formula & space group & method & theoretical band gap E$_{g}$ [eV] & lab value \\
\hline
orthorhombic CsCdAmTe$_{3}$ & #63 & HSE06 & 0.34 & - \\
rhombohedral Rb$_{2}$Mg(SeO$_{3}$)$_{2}$ & #166 & HSE06 & 6.11 & - \\
pseudowollastonite-type BaGeO3 & C2/c & HSE06 & 5.42 & - \\
monoclinic silica & #13 & HSE06 & 7.50 & SiO2 (phase not stated): band gap 9.0 eV (300 K) \\
monoclinic SiSeBr & #10 & HSE06 & 2.78 & - \\
rhombohedral TlCe(SO$_{4}$)$_{2}$ & #166 & HSE06 & 4.83 & - \\
tetragonal AgIn$_{2}$GaSn & #129 & r2SCAN & 0.00 & - \\
monoclinic MgNb$_{2}$Rh$_{3}$Bi$_{3}$ & #9 & r2SCAN & 0.85 & - \\
monoclinic Cm(HF)(BF$_{4}$)$_{2}$F & #11 & HSE06 & 7.92 & - \\
GaO & Immm & GW (G0W0 from r2SCAN) & 3.70 & - \\
TiPt2Al4 & R-3m & r2SCAN & 0.00 & - \\
orthorhombic C$_{6}$H$_{9}$NO$_{3}$ & #29 & HSE06 & 6.20 & - \\